Simulation summary

vdW-DF3-opt2 run on Sc2HfZn6 in P6/mmm finished: density of states N(E) averaged over approximately EF ± 0.4 eV = 0.682 states/eV per atom
GGA-PBEsol run on Sr5Ga2Al3Sn in P-6m2, Al(Ga)^0 center, 33-atom cell finished: density of states N(E) averaged over approximately EF ± 0.4 eV = 0.387 states/eV per atom
HSE run on Cr3Ge in Pm-3n, Ga substituting for Ge, 1 in 8 finished: density of states N(E) averaged over approximately EF ± 0.4 eV = 0.542 states/eV per atom
OFR2 run on In3Al4P4Sb3 in R3m, Al(i)^0 center, 42-atom cell finished: density of states N(E) averaged over approximately EF ± 0.4 eV = 0.180 states/eV per atom
r2SCAN+SOC run on PdNiIn4 in Fmmm, Zn substituting for In, 1 in 16 finished: density of states N(E) averaged over approximately EF ± 0.4 eV = 0.420 states/eV per atom
HSE06+D3(BJ) run on Ta2ReS5Se in Cm, neutral Ta vacancy, 36-atom cell finished: density of states N(E) averaged over approximately EF ± 0.4 eV = 0.330 states/eV per atom
GGA-PBEsol run on Fe3Sn in Fm-3m finished: density of states N(E) averaged over approximately EF ± 0.4 eV = 0.900 states/eV per atom, spin polarization near the Fermi level = -35.42 %, VRH shear modulus G = 50.11 GPa, E_VRH = 137.0 GPa, elastic constant C11 = 188.5 GPa, elastic constant C12 = 163.9 GPa
TM run on Si3GeSn2 in P3m1, Pb(Si) center (site 5 of 6), 1 in 18 finished: density of states N(E) averaged over approximately EF ± 0.4 eV = 0.193 states/eV per atom
r²SCAN run on In4N2PSb in Amm2, Te(Sb) center, 1 in 4 finished: density of states N(E) averaged over approximately EF ± 0.4 eV = 0.145 states/eV per atom
r²SCAN run on Na3B20 in P2/m, C(B) center (site 2 of 6), 1 in 40 finished: density of states N(E) averaged over approximately EF ± 0.4 eV = 0.042 states/eV per atom
HSE run on Pd2B in Pnnm, Al(Pd) center, 1 in 16 finished: density of states N(E) averaged over approximately EF ± 0.4 eV = 0.189 states/eV per atom
HSE12s run on PtNi5GeSi5 in Pm, V(Ni)^0 center (site 1 of 5), 24-atom cell finished: density of states N(E) averaged over approximately EF ± 0.4 eV = 0.217 states/eV per atom
HSE run on BaAuAl2Ge in I4mm, V(Ge)^0 center, 25-atom cell finished: density of states N(E) averaged over approximately EF ± 0.4 eV = 0.351 states/eV per atom
HSE run on Pd18TlIn26 in R3m finished: density of states N(E) averaged over approximately EF ± 0.4 eV = 0.225 states/eV per atom
HSE12 run on BaPt4Pd8 in C2/m finished: density of states N(E) averaged over approximately EF ± 0.4 eV = 0.675 states/eV per atom
GGA-PBEsol run on NbMoS2Se2 in P-1 finished: density of states N(E) averaged over approximately EF ± 0.4 eV = 0.565 states/eV per atom
GGA-PBEsol run on CsCl-type IrAl finished: density of states N(E) averaged over approximately EF ± 0.4 eV = 0.361 states/eV per atom
r²SCAN run on LaCo in P63/mmc, neutral La vacancy, 32-atom cell finished: density of states N(E) averaged over approximately EF ± 0.4 eV = 0.588 states/eV per atom, spin polarization near the Fermi level = -9.36 %, largest on-site spin moment = 1.210 Bohr magnetons
r²SCAN run on ZrTiPd2Cu2In2 in P-4m2 finished: density of states N(E) averaged over approximately EF ± 0.4 eV = 0.441 states/eV per atom
r2SCAN+SOC run on Ta3B2 in P4/mbm, Ca substituting for Ta (12-fold site), 1 in 18 finished: density of states N(E) averaged over approximately EF ± 0.4 eV = 0.331 states/eV per atom
HSE run on Ti6Ni7 in R-3m finished: density of states N(E) averaged over approximately EF ± 0.4 eV = 0.678 states/eV per atom
r²SCAN run on ScHf3Ir12 in P4/mmm, H(i)^0 center, 32-atom cell finished: density of states N(E) averaged over approximately EF ± 0.4 eV = 0.732 states/eV per atom
HSE run on Mg2AuAg in Fm-3m finished: density of states N(E) averaged over approximately EF ± 0.4 eV = 0.238 states/eV per atom
r2SCAN+SOC run on YPt6Ga in P4/mmm, V(Pt)^0 center (next to 8 Pt and 4 Y), 32-atom cell finished: density of states N(E) averaged over approximately EF ± 0.4 eV = 0.593 states/eV per atom